Simulation summary

VSn2Se6 (R-3) was studied in optB88-vdW (remark: doubtful: the cells may differ in a second way, such as a distortion that only some of them made, so their differences needn't come from the stated change), where its D(E) averaged from about 0.2 eV below to about 0.2 eV above E$_{F}$ equals 0.500 states/eV per atom. The (11$\bar{2}$0) surface plane of TiMoC (R3m) (film thickness 7.5 Å) was studied in DFT-r2SCAN (remark: doubtful: the cells may differ in a second way, such as a distortion that only some of them made, so their differences needn't come from the stated change), where its D(E) averaged from about 0.2 eV below to about 0.2 eV above E$_{F}$ equals 0.722 states/eV per atom. oP10-CrB$_{4}$ was studied in DFT (LDA), where its D(E) averaged from about 0.2 eV below to about 0.2 eV above E$_{F}$ equals 0.090 states/eV per atom. Within DFT-HSE06, PtNi$_{4}$CuAl$_{4}$ (Amm2) is found to have a D(E) averaged from about 0.2 eV below to about 0.2 eV above E$_{F}$ of 0.340 states/eV per atom. The (001) surface plane of CaCuBi (P4/nmm) (film thickness 13.8 Å) was studied in DFT-r2SCAN (remark: doubtful), where its D(E) averaged from about 0.2 eV below to about 0.2 eV above E$_{F}$ equals 0.064 states/eV per atom. AuAg8 (I4/mmm) was studied in r2SCAN+SOC, where its D(E) averaged from about 0.2 eV below to about 0.2 eV above E$_{F}$ equals 0.249 states/eV per atom. Within WC, the (10$\bar{1}$0) surface plane of ZrCrGe (P$\bar{6}$2m) (film thickness 17.5 Å) is found to have a D(E) averaged from about 0.2 eV below to about 0.2 eV above E$_{F}$ of 0.587 states/eV per atom, a spin polarization near the Fermi level of 6.19 % and a maximum local spin moment of 2.775 Bohr magnetons. The (100) surface plane of Nb$_{2}$CuSi$_{2}$ (Immm) (film thickness 12.8 Å) was studied in r2SCAN+SOC, where its D(E) averaged from about 0.2 eV below to about 0.2 eV above E$_{F}$ equals 0.434 states/eV per atom.